α-cristobalite SiO2(101) surface with 4.9 single silanol groups per nm², C atom (in C12H34HfN4; bonded to 2 H, N and C; one of 4 alike) of reacted Hf(NEtMe)4 (turned into C12H34HfN4 (with H2 from the slab, on O)), coverage 0.61 per nm² by r2SCAN on r2SCAN+rVV10 geometries (remark: other products may be lower) -> Bader charge on C in the ground state 0.31 e, Bader charge on core-ionised C, counting the hole's positive charge -0.80 e, number of electrons gained by the adsorbate on core-hole formation from Bader analysis, which overestimates the charge transfer 0.07, initial-state C 1s CLS range over like atoms (max − min) 0.24 eV
(2×2)-O/Ru(0001) (0.25 ML, hcp hollow), C atom (in C6H5S; bonded to H and 2 C, and to Ru of the surface; C-C 1.44 to 1.45 Å, C-surface Ru 2.20 Å; one of 3 alike) of reacted PhSH (split into C6H5S (on O and Ru) and H (on Ru)), coverage 0.99 per nm² by r2SCAN on r2SCAN+rVV10 geometries (remark: other products may be lower) -> Bader charge on C in the ground state -0.07 e, Bader charge on core-ionised C, counting the hole's positive charge -1.20 e, number of electrons gained by the adsorbate on core-hole formation from Bader analysis, which overestimates the charge transfer 0.86, initial-state C 1s CLS range over like atoms (max − min) 0.38 eV
Si(100)-(2×1), with one NH2 and one H on each dimer, and every NH2 on the same side of the row, C atom (bonded to H, 2 C and Mg; one of 7 alike) of intact adsorbed MgCp2, coverage 0.85 per nm² by r2SCAN on r2SCAN+rVV10 geometries (remark: partly dissociated, with a bond stretched by over 18%) -> Bader charge on C in the ground state -0.15 e, Bader charge on core-ionised C, counting the hole's positive charge -1.28 e, number of electrons gained by the adsorbate on core-hole formation from Bader analysis, which overestimates the charge transfer 0.10, initial-state C 1s CLS range over like atoms (max − min) 0.30 eV
bare Mo(110), C atom (bonded to H and 2 C, and to Mo of the surface; C-C 1.43 to 1.46 Å, C-surface Mo 2.21 Å; one of 2 alike) of intact adsorbed benzaldehyde, coverage 0.89 per nm² by r2SCAN on r2SCAN+rVV10 geometries -> Bader charge on C in the ground state -0.20 e, Bader charge on core-ionised C, counting the hole's positive charge -1.28 e, number of electrons gained by the adsorbate on core-hole formation from Bader analysis, which overestimates the charge transfer 0.87
Ir(111) slab with a p(2×2) array of O adatoms in threefold fcc positions (¼ monolayer), C atom (bonded to 3 H and N; C-N 1.45 Å; one of 4 alike) of intact adsorbed ZrCp(NMe2)3, coverage 0.98 per nm² by r2SCAN on r2SCAN+rVV10 geometries -> Bader charge on C in the ground state 0.40 e, initial-state C 1s CLS range over like atoms (max − min) 0.27 eV
HfO2(-111) (monoclinic, hydroxylated, 2.3 terminal OH nm⁻² + 2.3 bridging OH nm⁻²), C atom (bonded to 3 C and Ru; one of 3 alike) of intact adsorbed (2,4-dimethylpentadienyl)(ethylcyclopentadienyl)ruthenium, coverage 0.76 per nm² by r2SCAN on r2SCAN+rVV10 geometries -> Bader charge on C in the ground state -0.10 e, Bader charge on core-ionised C, counting the hole's positive charge -1.19 e, number of electrons gained by the adsorbate on core-hole formation from Bader analysis, which overestimates the charge transfer 0.09, initial-state C 1s CLS range over like atoms (max − min) 0.18 eV
bare RuAl(110), C atom (in C4H11NSi; bonded to 3 H and C; C-C 1.52 Å) of reacted SiH3(NEt2) (split into C4H11NSi (on Al and Ru) and 2 × H (on Ru)), coverage 1.00 per nm² by r2SCAN on r2SCAN+rVV10 geometries (remark: other products may be lower; the hole is probably overscreened in this small cell; a charge-transfer final state, so the main line may lie higher) -> Bader charge on core-ionised C, counting the hole's positive charge -1.09 e, number of electrons gained by the adsorbate on core-hole formation from Bader analysis, which overestimates the charge transfer 0.56
clean (100) surface of TiN, C atom (bonded to 2 H, C and S) of intact adsorbed HexSH, coverage 0.86 per nm² by r2SCAN on r2SCAN+rVV10 geometries (remark: the hole is probably overscreened in this small cell) -> Bader charge on core-ionised C, counting the hole's positive charge -1.08 e, number of electrons gained by the adsorbate on core-hole formation from Bader analysis, which overestimates the charge transfer 0.81